First-principles data

crystal & space group & case & theory & remark & result \\
\hline
NbWMo$_{2}$S$_{8}$ & P-6m2 & - & DFT-LDA & doubtful & density of states within about 0.4 eV of the Fermi level 0.187 states/eV per atom \\
TiMoCo$_{2}$Si$_{2}$ & Pmn2$_{1}$ & - & r²SCAN+rVV10 & - & density of states within about 0.4 eV of the Fermi level 0.542 states/eV per atom \\
NbW2ReSe8 & P3m1, no. 156 & - & DFT-LDA & - & density of states within about 0.4 eV of the Fermi level 0.393 states/eV per atom; spin polarisation near the Fermi level 6.00 %; largest spin moment on one atom 0.268 μB \\
MoReTe$_{4}$ & C2/m & - & optB88-vdW & - & density of states within about 0.4 eV of the Fermi level 0.388 states/eV per atom \\
Ba$_{3}$TaRu$_{2}$O$_{9}$ & P4/mmm & - & GGA-PBE & not the ground state; doubtful & density of states within about 0.4 eV of the Fermi level 0.405 states/eV per atom; largest spin moment on one atom 0.929 μB \\
lautite (CuAsS) & - & biaxial ε$_{∥}$ = -1%, (001) plane & GGA-PBE & - & density of states within about 0.4 eV of the Fermi level 0.089 states/eV per atom; energy relative to the unstrained cell 0.976 meV/atom; mean in-plane stress, positive in tension -0.883 GPa \\
VW$_{2}$Mo$_{3}$C$_{6}$ & P3m1 & - & r²SCAN & - & density of states within about 0.4 eV of the Fermi level 0.306 states/eV per atom \\
NbSi$_{6}$C$_{5}$Ge$_{2}$ & R3m & - & GGA-PBE & - & density of states within about 0.4 eV of the Fermi level 0.309 states/eV per atom \\
Hf5ZrN6 & P-6m2 & -2% biaxial strain in the (0001) plane & GGA-PBEsol & - & density of states within about 0.4 eV of the Fermi level 0.266 states/eV per atom; energy relative to the unstrained cell 20.22 meV/atom; mean in-plane stress, positive in tension -13.69 GPa \\
Rh$_{3}$Te$_{8}$ & R-3 & uniaxial ε_[1-100] = -2.25%, ε$_{⊥}$ = 0 & PW91 & - & density of states within about 0.4 eV of the Fermi level 0.359 states/eV per atom; energy relative to the unstrained cell 4.984 meV/atom; uniaxial stress, positive in tension -2.902 GPa \\
MoB2 & P63/mmc & +2.25% uniaxial strain along [1-100] & LAK & - & density of states within about 0.4 eV of the Fermi level 0.268 states/eV per atom \\
ordered Ta$_{0.5}$Nb$_{0.5}$O$_{2}$ & Pmmm & under 9 GPa pressure & r²SCAN+rVV10 & - & density of states within about 0.4 eV of the Fermi level 0.369 states/eV per atom \\